{"compound": "NbRh₂Cu", "space_group": "P4/mmm, tetragonal", "method": "SevenNet-0 (machine-learned potential)", "incompressibility [GPa]": 224}
{"compound": "Ag2HgSnSTe3", "space_group": "Cm", "system": "at 6 GPa", "method": "r²SCAN", "remark": "without LO-TO splitting", "highest-frequency Γ mode without LO–TO splitting [cm^-1]": 345}
{"compound": "GaB₂NSb₂", "space_group": "P3m1, trigonal", "method": "PBEsol", "remark": "without LO-TO splitting", "highest-frequency Γ mode without LO–TO splitting [cm^-1]": 876}
{"compound": "B2 nickel monoaluminide", "method": "PET-OMAD-S (machine-learned potential)", "longitudinal wave speed cL in a polycrystal [km/s]": 6.262, "vt (polycrystal) [km/s]": 3.186, "Debye characteristic temperature from elastic data [K]": 467.8}